Computed values

Task: estimate the hybrid DFT (HSE06) result for InAgSeSO8 (Cm, monoclinic).
Answer: ΔH_mix relative to AgInSe2O8 (C2/m) and AgInS2O8 (C2/m) 3.743 meV/atom